Computed values

* gas-phase dissociative electron attachment e⁻ + AlH2Ph → AlHPh⁻ + H: B2GP-PLYP-D3(BJ)//ωB97X-D3(BJ) (remark: not checked against measurements) 0 K thermochemical limit for the reaction 2.44 eV
* gas-phase dissociative electron attachment e⁻ + RhMe3 → RhMe2⁻ + CH3: B2GP-PLYP-D3(BJ)//ωB97X-D3(BJ) (remark: not checked against measurements) 0 K thermochemical limit for the reaction 1.45 eV